{"formula": "V₄Co₃Ni₅Sn₄", "sg": "#215", "xc": "AM05", "remark": "doubtful: it includes the strain energy of another functional's geometry", "energy of mixing ΔE_mix (reference states: VCo₂Sn and VNi₂Sn, both in space group Fm3̄m) [meV per atom]": 6.907}